Simulation summary

According to WC, K2AuBi (Cmcm) has a calculated bandgap of 0.9 eV.
At the HSE06 level, Y2Sc3In2N7 (R3m) shows a calculated bandgap of 1.7 eV.